Computed values

| Formula | Symmetry | System | Theory | Strain energy E_s [meV atom⁻¹] | Mean in-plane stress (negative in compression) [GPa] |
|---|---|---|---|---|---|
| AlBAs2 | R3m, #160 | -2.25% biaxial strain in the (0001) plane, other dimensions held | PBE | 12.34 | -4.872 |